{"formula": "polar orthorhombic hafnium oxide", "sg": "No. 29", "case": "lanthanum substitutional on hafnium, charge 0, spin 1/2, about C1 symmetry, nucleus: O with 3 Hf at 2.11 to 2.24 Å and 1 La at 2.43 Å, 4.66 Å from the atom with the most spin", "xc": "hybrid DFT (HSE06)", "remark": "a lower, rearranged state exists; the electron may be partly the host's own", "¹⁷O A-tensor eigenvalue of smallest magnitude [MHz]": -0.79, "oxygen-17 hyperfine interaction tensor eigenvalue with the middle absolute value [MHz]": -0.80, "largest-magnitude principal value of the ¹⁷O hyperfine tensor [MHz]": -9.72, "core-polarization contribution to the ¹⁷O isotropic hyperfine coupling constant [MHz]": 2.50}
{"formula": "hydroxylated β-Ga2O3(010), with 5.8 terminal OH and 5.8 bridging OH per nm²", "case": "adsorbed product of the step OH* + CF3COOH → O2CCF3* + H2O, coverage 0.73 per nm²", "xc": "r²SCAN on r²SCAN+rVV10 geometries", "remark": "the product may have lower forms", "vacuum level (VL) shift due to the adsorbate, referenced to the adsorbate-free surface [eV]": 0.38}
{"formula": "2H-aluminum nitride", "case": "yttrium substitutional on aluminum, charge +1, spin 1/2, about Cs symmetry, nucleus: N with 4 Al at 1.85 to 1.91 Å, 2.78 Å from the atom with the most spin, mean of 2 alike", "xc": "hybrid DFT (HSE06)", "¹⁴N A-tensor eigenvalue of smallest magnitude [MHz]": -0.88, "¹⁴N HFC principal value A_ii (second largest in magnitude) [MHz]": -0.90, "A(¹⁴N) principal value (largest in magnitude) [MHz]": 10.7, "part of the ¹⁴N hyperfine constant a_iso due to core-electron spin polarization [MHz]": -3.74}
{"formula": "wurtzite zinc oxide", "sg": "No. 186", "case": "complex formed by a copper substitutional on zinc and a silicon substitutional on zinc, +2 charge state, S = 1/2, symmetry close to C1", "xc": "PBEsol on HSE06 geometries", "net unpaired spin on all copper atoms combined [electrons]": 0.55, "net unpaired spin on all oxygen atoms combined [electrons]": 0.39, "net unpaired spin on all silicon atoms combined [electrons]": 0.00, "net unpaired spin on all zinc atoms combined [electrons]": 0.06}
{"formula": "anatase titanium dioxide", "case": "iron substitutional on titanium, overall spin moment 3 μB when the defect charge is +1, 4 μB when it is 0", "xc": "hybrid DFT (HSE06)", "remark": "the same atoms are lower as another defect; such values missed their lab check", "lattice relaxation energy in charge state +1, starting from the relaxed structure of charge state 0 [eV]": 0.91, "S (q = +1, from the q = 0 geometry)": 15, "effective phonon energy ħΩ in charge state +1, along the +1/0 configuration coordinate [meV]": 53, "lattice relaxation energy in charge state 0, starting from the relaxed structure of charge state +1 [eV]": 1.11, "S (q = 0, from the q = +1 geometry)": 17, "effective phonon energy ħΩ in charge state 0, along the +1/0 configuration coordinate [meV]": 59}
{"formula": "Ru(EtCp)2 adsorbed on bare Si0.5Ge0.5(100), with buckled dimers (p(2×2))", "case": "molecular adsorbate, areal density 0.82 nm⁻²", "xc": "r²SCAN+rVV10", "remark": "partly dissociated, with a bond stretched by over 18%; one random arrangement of the alloy", "Q_Bader(adsorbate), net [e]": -0.55, "vacuum level shift upon adsorption [eV]": -1.12}
{"formula": "bare Al(111) surface", "case": "C atom (bonded to H, O and 2 C) of intact adsorbed iPrOH, coverage 0.91 × 10¹⁴ cm⁻²", "xc": "RPBE ΔSCF on r²SCAN+rVV10 geometries", "remark": "not checked against measurements; the hole is probably overscreened in this small cell", "core-level C 1s binding-energy shift (relative to C bonded to H, O and 2 C in gaseous iPrOH, after adding the adsorbate-free surface's work function) [eV]": -0.87}
{"formula": "non-crystalline In-Ga oxide of metal composition In:Ga = 1:2", "case": "O atom (bonded to 3 Ga at 1.84 to 2.04 Å), defect-free quenched configuration #8", "xc": "r²SCAN with semicore states", "remark": "such values missed their lab check; a learned potential made the glass", "¹⁷O NMR quadrupolar coupling parameter C_Q [MHz]": 4.14}
{"formula": "CH2OH adsorbed on a (10-15) ruthenium surface already carrying 1.8 acetylacetonate groups per square nanometer", "case": "1.69 nm² cell, acac: acetylacetonate", "xc": "optB88-vdW//rev-vdW-DF2", "remark": "the same calculation in rev-vdW-DF2 missed its lab check on clean surfaces", "ΔE_f (vs. CH4(g), H2O(g), H2(g)) [eV]": 0.10}
{"formula": "the aqueous cleavage of the Hf-O bond of Hf(OH)F2-OHf(OH)3 (a cluster model of HfO2) by H3PO4", "case": "3 further explicit waters, etchant at 1 mol/L, a path on which the metal first binds the new group", "xc": "PBE0-D3(BJ)/SMD//B3LYP-D4", "remark": "this method missed its lab check; no saddle was found, so a constrained structure stands in for it; in ωB97M-V/SMD it lies below a neighboring minimum, so is no barrier from that side; includes the metal's uptake of water; the metal may hold too few waters; forms with a further bridge, which can be much lower, were left out", "Gibbs energy ΔG of the Hf–O bond-breaking transition state TS3 at 25 °C referenced to infinitely separated reactants [kJ mol⁻¹]": -95.4}
{"formula": "sphalerite zinc telluride", "case": "tellurium monovacancy (V_Te), charge state +2", "xc": "r²SCAN + T-matrix", "remark": "not checked against measurements; the defect's scattering is probably a little low; a charged defect's resonance can depend on the cell's size; a lower structure may have been missed; this charge state may not be the stable one", "first (lowest) phonon-scattering resonance frequency, from phase shifts, whether sharp or broad [THz]": 2.5}
{"formula": "Zr (zirconium)", "sg": "No. 194", "case": "fluorine interstitial migration, at the highest-energy saddle point for 3D diffusion, F coordinated by 4 Zr", "xc": "DFT (r2SCAN)", "Bader charge on F [e]": -0.90, "F Bader volume [Å³]": 10.2}
{"formula": "4H-silicon carbide", "case": "complex formed by an aluminum substitutional on silicon and a silicon-on-carbon antisite, lowest-energy configuration for each charge state", "xc": "DD-r²SCAN", "remark": "the pair may not be bound; not checked against measurements", "relaxation volume ΔV_rel of the -1 charge state, Fermi energy at the valence band edge [Å³]": 18.7, "relaxation volume ΔV_rel of the -1 charge state, Fermi energy at the conduction band edge [Å³]": 18.3, "dE_f/dε_∥ ((001) biaxial strain, tension positive, charge state -1, E_F = E_VBM) [meV/%]": -500, "dE^f/dε under [100] uniaxial tension, charge state -1, E_F = E_V [meV/%]": -200}
{"formula": "gaseous SbMe2(NHtBu)", "case": "name: (tert-butylamido)dimethylantimony", "xc": "binary-encounter-Bethe (BEB) theory on G0W0 levels//ωB97X-D3(BJ)", "remark": "not checked against measurements", "total electron impact ionisation cross-section at 10 eV [Å²]": 0.560, "total electron impact ionisation cross-section at 12 eV [Å²]": 1.59, "total electron impact ionisation cross-section at 15 eV [Å²]": 4.35, "total electron impact ionisation cross-section at 20 eV [Å²]": 10.4, "total electron impact ionisation cross-section at 30 eV [Å²]": 18.8, "total electron impact ionisation cross-section at 50 eV [Å²]": 25.1}
{"formula": "3C-gallium phosphide", "case": "niobium substitutional on gallium, overall spin moment 1 μB when the defect charge is +1, 2 μB when it is 0", "xc": "DD-r²SCAN", "remark": "such values missed their lab check", "emission linewidth at 0 K for electron capture by the +1 charge state [eV]": 0.14, "PL band width W(0 K) for hole capture by the 0 state [eV]": 0.14}
{"formula": "amorphous oxide with a metal composition of In:Ga:Zn = 1:4:1", "case": "Ga atom (neighbours O at 1.83, 1.87 and 1.88 Å; H at 1.60 Å; nearest metal Ga at 3.04 Å; 1.6 Å from the defect) at an O vacancy holding one H (charge -1; as H on metal; the missing O was bonded to 1 In, 1 Ga and 1 Zn; nearest metals Ga at 1.7 Å, In at 2.0 Å, Zn at 2.2 Å, Ga at 3.2 Å and Ga at 3.7 Å)", "xc": "HSE06 on r²SCAN geometries", "remark": "such values missed their lab check; a learned potential made the glass; metals trap two of the electrons, and in HSE06 such forms are almost never as stable as charge +1", "⁷¹Ga NMR quadrupolar coupling parameter C_Q [MHz]": 15.7, "electric field gradient asymmetry parameter": 0.48}